Formula  Symmetry  Case  Theory  Remark  Result
IrGe₄  P3₁21, No. 152  Mn-for-Ge substitution (site 1 of 3), substituted fraction x = 1/24  LDA  -  near-Fermi-level density of states (DOS, window half-width ≈ 0.4 eV) 0.291 states/eV per atom; DOS spin polarization near E_F 2.34 %; total magnetic moment per cell 3.679 Bohr magnetons; largest local magnetic moment (spin contribution) 3.683 Bohr magnetons
Pd6Au3In2Sb  Immm  (001) surface, 6.4 Å film  r2SCAN  -  surface energy σ 1.20 J/m2
LaSc₃O₆  R3, No. 146  -  MACE-MPA-0 (machine-learned potential)  -  transverse acoustic velocity v_T in polycrystalline form 3.720 km/s; Θ_D (elastic) 525.7 K
Ir₅Rh₄(001) slab  Immm, No. 71  17.1 Å thick  r2SCAN  -  average nearest-neighbor distance 2.667 Å; z_max − z_min of the slab's atomic positions 15.15 Å; minimum atomic pair distance r_min 2.626 Å
Sn6Si3Ge  R3m  -  r2SCAN  -  volume per atom 29.0 A^3/atom
MgS2  R-3m  (11-20) surface, 3.9 Å film  r2SCAN  -  CBM depth below vacuum 3.79 eV
Au3GaAl2  P21/m  neutral Ga interstitial, 24-atom cell  HSEsol  -  near-Fermi-level density of states (DOS, window half-width ≈ 0.4 eV) 0.184 states/eV per atom
Zr₂Fe₃Ni  P6₃/mmc, No. 194  -  HISS  doubtful: the run may have ended in a false, metastable or unconverged electronic or spin state  near-Fermi-level density of states (DOS, window half-width ≈ 0.4 eV) 0.496 states/eV per atom; DOS spin polarization near E_F 9.03 %; largest local magnetic moment (spin contribution) 3.069 Bohr magnetons
Sc₄Mn₄Si₃Ge  Pm, No. 6  -  HSE06  -  calculated band gap 0.00 eV
Ti₅TaC₅  P-1, No. 2  neutral missing C atom (site 3 of 3), relative to the pure elements, supercell of 33 atoms  r2SCAN  -  defect formation energy 1.39 eV
HgMnF₆  C2/m, No. 12  -  rev-vdW-DF2  -  volume per atom 12.9 A^3/atom
YScInN₃  P2/m, No. 10  C-for-N substitution (next to 3 In, 1 Sc and 2 Y), substituted fraction x = 1/12  LDA  -  calculated widest gap in the density of states around E_F 0.755 eV; calculated occupied-unoccupied gap 0.000 eV
MgCu₂Se₂  R-3m, No. 166  -  MACE-MPA-0 (machine-learned potential)  without LO-TO splitting  top zone-centre optical mode 266 cm^-1
YCu₃P₂(11-20) slab  P-3m1, No. 164  7.9 Å thick  LDA  -  near-Fermi-level density of states (DOS, window half-width ≈ 0.2 eV) 0.120 states/eV per atom
La₃Al₂I₂  P-1, No. 2  neutral Al-on-I antisite (next to 5 La), relative to the pure elements, supercell of 28 atoms  OFR2  doubtful: it includes the strain energy of another functional's geometry  defect formation energy 3.80 eV
MgIrP  P2₁/c, No. 14  Rh-for-Ir substitution, substituted fraction x = 1/8  r2SCAN  -  unit cell dimension a 5.340 Å; lattice constant b 5.169 Å; lattice parameter c 7.488 Å; avg. dopant–NN distance (3 neighbors) 2.302 Å; ΔV_atom/V_atom -0.233 %
CoNi₃Cu₂(110) slab  P4mm, No. 99  5.2 Å thick  PBEsol  -  largest local magnetic moment (spin contribution) 1.911 Bohr magnetons
In2PSb  Pm  neutral P vacancy (site 2 of 3), 24-atom cell, from the pure elements  PBEsol  -  defect formation energy 2.17 eV
Ta₃NbMo₂(110) slab  P4/mmm, No. 123  4.5 Å thick  SG4  doubtful: it includes the strain energy of another functional's geometry  surface energy σ 2.88 J/m2
Mn₂AlO₆  -  (10-10) thin film, thickness: approx. 8 Å, indexing: ordered cell  LDA  -  near-Fermi-level density of states (DOS, window half-width ≈ 0.2 eV) 0.321 states/eV per atom; DOS spin polarization near E_F 97.26 %; largest local magnetic moment (spin contribution) 2.688 Bohr magnetons
Co2PtNi2  -  (110) film, about 7 Å thick (on the ordered crystal's own axes), with Pd for the outermost Pt  BEEF-vdW  -  vacuum work function 4.99 eV
SrCaSeS₃  Aem2, No. 39  -  PBEsol  doubtful  mean electronic dielectric constant ε_∞ 6.573; isotropically averaged refractive index n(λ → ∞) 2.564
Y₂Al₃Si₂  C2/m, No. 12  -  r2SCAN  -  near-Fermi-level density of states (DOS, window half-width ≈ 0.2 eV) 0.277 states/eV per atom
HfCoSi(100) slab  I4/mmm, No. 139  3.7 Å thick  HSE06  -  vacuum work function 4.42 eV
Ag₂AlF₅(100) slab  Immm, No. 71  9.2 Å thick  AM05  -  CBM depth below vacuum 4.37 eV
TaS₂ (tantalum disulfide)  R-3m, No. 166  Te-for-S substitution (site 2 of 2), substituted fraction x = 1/16  HSE06+D3(BJ)  -  substitution energy E_sub 1.48 eV
Sr₂In₃Bi₂(110) slab  C2/m, No. 12  14.2 Å thick  r2SCAN  doubtful: this method may have relaxed the cell to another structure than the given one  vacuum work function 3.42 eV
URuSn  P-62m, No. 189  -  PET-OMat-S (machine-learned potential)  -  volume per atom 20.7 A^3/atom
PbFe₂P₄O₁₄  P-1, No. 2  neutral Pb-on-Fe antisite (site 2 of 2), simulation box of 42 atoms  r2SCAN+rVV10  not the ground state  total magnetic moment per cell 16 Bohr magnetons; largest local magnetic moment (spin contribution) 4.108 Bohr magnetons
TiV5Mn4  P4/mmm  (101) surface, 11.2 Å film  PBEsol  -  vacuum work function 4.17 eV
Mo2CrMn3  R-3m  V substituting for Cr, 1 in 4  PBEsol  -  substitution energy E_sub -0.16 eV
TiRuP(10-10) slab  P-62m, No. 189  21.5 Å thick  PBEsol  -  near-Fermi-level density of states (DOS, window half-width ≈ 0.2 eV) 0.764 states/eV per atom